Crystal & Case & Theory & ⟨d(B–Ga)⟩ (defect B, 4 neighbors, 64-site cell, 1 k-point) [angstrom] \\
\hline
gallium arsenide GaAs & B substituting for As (B_As), defect charge -2, local symmetry Td & PBEsol at r2SCAN's lattice & 2.082 \\